Computed values

At the r²SCAN+rVV10 level, Rh on free-standing 1L h-BN with a V_B under +4% biaxial strain (tensile) (where it lands) (remark: this method missed its lab check) shows an atom-to-midplane distance of the sheet of 0.91 angstrom.

At the rev-vdW-DF2 level, Al(CH₃)Br₂(a) → AlBr₂(a) + CH₃(a) on the tungsten (110) surface (remark: this method missed its lab check; only an estimate, as no saddle converged; a reactant or product has no intact minimum) shows a saddle-point energy with respect to the gaseous reactant of -0.72 eV.